Simulation summary

ScCoTlF6 in No. 12 by r²SCAN+U -> nearest neighbours (Co–F) 1.98 Å, nearest neighbours (Sc–F) 2.00 Å, nearest neighbours (Tl–F) 2.51 Å
Au2Sc5Sb in No. 140 by r2SCAN -> nearest neighbours (Sc–Au) 2.81 Å, nearest neighbours (Sc–Sb) 3.02 Å
Pt3Mg2Sc3 in No. 193 by r2SCAN -> nearest neighbours (Sc–Pt) 2.72 Å, nearest neighbours (Mg–Mg) 2.73 Å
KTiCO7P in No. 4 by r2SCAN -> nearest neighbours (C–O) 1.23 Å, nearest neighbours (P–O) 1.52 Å, nearest neighbours (Ti–O) 1.90 Å, nearest neighbours (K–O) 2.84 Å
Hg3AgF7 in No. 12 by r2SCAN -> nearest neighbours (Hg–F) 2.21 Å, nearest neighbours (Ag–F) 2.31 Å
Al2MnY6 in No. 189 by r2SCAN -> nearest neighbours (Y–Mn) 2.95 Å, nearest neighbours (Y–Al) 3.23 Å
Ce2HSe2F in No. 187 by r2SCAN -> nearest neighbours (Ce–F) 2.39 Å, nearest neighbours (Ce–H) 2.39 Å, nearest neighbours (Ce–Se) 3.10 Å
Sr3La in P63/mmc by r2SCAN -> nearest neighbours (Sr–Sr) 4.09 Å, nearest neighbours (Sr–La) 4.11 Å
C3H6NO5PZn in P21/c by r²SCAN+rVV10 -> nearest neighbours (N–H) 1.03 Å, nearest neighbours (H–C) 1.09 Å, nearest neighbours (C–O) 1.25 Å, nearest neighbours (P–O) 1.51 Å, nearest neighbours (Zn–O) 1.91 Å
UCe3Tl3S8 in No. 166 by r²SCAN+rVV10 -> nearest neighbours (U–S) 2.73 Å, nearest neighbours (Ce–S) 2.84 Å, nearest neighbours (Tl–S) 3.24 Å
TlK6Br8 in No. 162 by r²SCAN+rVV10 -> nearest neighbours (Tl–Br) 3.01 Å, nearest neighbours (K–Br) 3.25 Å
K2Te4O9 in P21/c by r2SCAN -> nearest neighbours (Te–O) 1.83 Å, nearest neighbours (K–O) 2.61 Å
RhTaHf2 in No. 123 by r2SCAN -> nearest neighbours (Hf–Rh) 2.82 Å, nearest neighbours (Hf–Ta) 2.95 Å
CuIrZrHf in No. 216 by r2SCAN -> nearest neighbours (Hf–Cu) 2.83 Å, nearest neighbours (Hf–Ir) 2.83 Å, nearest neighbours (Zr–Ir) 2.83 Å
CuAgLiBr4 in No. 74 by r²SCAN+rVV10 -> nearest neighbours (Cu–Br) 2.41 Å, nearest neighbours (Li–Br) 2.61 Å, nearest neighbours (Ag–Br) 2.64 Å
Ni4MnCa2As3 in No. 115 by r2SCAN -> nearest neighbours (Ni–As) 2.33 Å, nearest neighbours (Mn–Ni) 2.40 Å, nearest neighbours (Ca–As) 3.05 Å
Be3Rb2Se4 in No. 72 by r2SCAN -> nearest neighbours (Be–Se) 2.26 Å, nearest neighbours (Rb–Se) 3.48 Å
(NH3OH)2SiF6·2H2O in C2/c by r²SCAN+rVV10 -> nearest neighbours (H–O) 0.98 Å, nearest neighbours (N–H) 1.03 Å, nearest neighbours (Si–F) 1.69 Å
Ca3BrCl5 in No. 65 by r²SCAN+rVV10 -> nearest neighbours (Ca–Cl) 2.71 Å, nearest neighbours (Ca–Br) 2.85 Å
RbCuPtCl6 in P312 by r²SCAN+rVV10 -> nearest neighbours (Pt–Cl) 2.34 Å, nearest neighbours (Cu–Cl) 2.49 Å, nearest neighbours (Rb–Cl) 3.23 Å
PSe in C2/m by r²SCAN+rVV10 -> nearest neighbours (P–P) 2.23 Å, nearest neighbours (P–Se) 2.31 Å
Ga2Zr5Si in No. 140 by r2SCAN -> nearest neighbours (Ga–Ga) 2.59 Å, nearest neighbours (Zr–Ga) 2.79 Å, nearest neighbours (Zr–Si) 2.93 Å
AlAg2Ca6 in No. 69 by r2SCAN -> nearest neighbours (Ca–Ag) 3.11 Å, nearest neighbours (Ca–Al) 3.22 Å
Ru5MnZr2B2 in No. 127 by r2SCAN -> nearest neighbours (Ru–B) 2.20 Å, nearest neighbours (Mn–Ru) 2.61 Å, nearest neighbours (Zr–B) 2.64 Å
PtRhV2H in No. 123 by r2SCAN -> nearest neighbours (Rh–H) 1.91 Å, nearest neighbours (V–H) 1.93 Å, nearest neighbours (V–Pt) 2.72 Å
BiAgP2O7 in No. 14 by r2SCAN -> nearest neighbours (P–O) 1.51 Å, nearest neighbours (Bi–O) 2.23 Å, nearest neighbours (Ag–O) 2.33 Å
ZnPd3Sr4 in No. 25 by r2SCAN -> nearest neighbours (Pd–Zn) 2.58 Å, nearest neighbours (Pd–Pd) 2.81 Å, nearest neighbours (Sr–Pd) 3.15 Å
BaH6F8 in No. 190 by r2SCAN -> nearest neighbours (H–F) 1.00 Å, nearest neighbours (Ba–F) 2.83 Å
C24H40N2O4 in No. 2 by r²SCAN+rVV10 -> nearest neighbours (H–N) 1.04 Å, nearest neighbours (C–H) 1.08 Å, nearest neighbours (C–O) 1.26 Å, nearest neighbours (C–C) 1.39 Å
Hf5Ge2Si2 in Cmce by r2SCAN -> nearest neighbours (Si–Si) 2.50 Å, nearest neighbours (Hf–Si) 2.73 Å, nearest neighbours (Hf–Ge) 2.74 Å
KAg7Br12 in Im-3 by r²SCAN+rVV10 -> nearest neighbours (Ag–Br) 2.66 Å, nearest neighbours (K–Br) 3.67 Å
CaEu(CN2)Br2 in Cm by r2SCAN -> nearest neighbours (C–N) 1.23 Å, nearest neighbours (Ca–N) 2.48 Å, nearest neighbours (Eu–N) 2.58 Å, nearest neighbours (Ca–Br) 3.02 Å, nearest neighbours (Eu–Br) 3.05 Å